r2SCAN predicts that a dilute Te solute in HfZr4N6 (Cmcm) has a heat of solution of Te on N's site of 3.80 eV, a heat of solution of Te on N's site at saturation of 4.25 eV and a change of volume by one atom of Te on N's site of 25.7 Å³.